Computed values

r2SCAN predicts that a film of Ga on InAlAs2(001) has a γ_int of 0.301 J m⁻².
r2SCAN predicts that Zn on InAlP2(110) has a γ_int of 0.593 J m⁻².
r2SCAN gives Li on CdTe(110) a γ_int of -3.62 J m⁻².
r2SCAN gives W on InP(110) a γ_int of 1.81 J m⁻².
r2SCAN gives Er3Si5 on Ge(110) a γ_int of 0.153 J m⁻².
r2SCAN predicts that a film of Pt2Ge on InAlP2(001) has a γ_int of 0.416 J m⁻².
r2SCAN gives Sb on InAlAs2(110) a γ_int of 0.631 J m⁻².
r2SCAN gives a film of Ag on AlP(110) a γ_int of 1.07 J m⁻².
r2SCAN gives a film of Sb on Cd2SeTe(001) a γ_int of 0.661 J m⁻².
r2SCAN predicts that a film of Pb on Ge(111) has a γ_int of 0.454 J m⁻².
r2SCAN predicts that a film of Sm on InAs(100) has a γ_int of -3.45 J m⁻².
r2SCAN gives Be on InAlAs2(110) a γ_int of 1.68 J m⁻².
r2SCAN predicts that PdCoO2 on ZnTe(001) has a γ_int of -1.46 J m⁻².
r2SCAN predicts that a film of Sn on Ga2AsP(001) has a γ_int of 0.403 J m⁻².
r2SCAN predicts that a film of RuO2 on AlAs(110) has a γ_int of -5.51 J m⁻².
r2SCAN predicts that a film of RhGe on SiGe(110) has a γ_int of 0.801 J m⁻².